DFT results

- loss of CF3⁺ from gaseous SiH3(CF3)⁺ to leave neutral SiH3: ωB97M-V//ωB97X-D3(BJ) (remark: not checked against measurements; the ion is at best metastable) dissociation energy at 0 K 1.81 eV